Crystal  Space group  Functional  Atomic volume [Å³/atom]
Zr2N  I4_1/amd  DFT (PBEsol)  16.0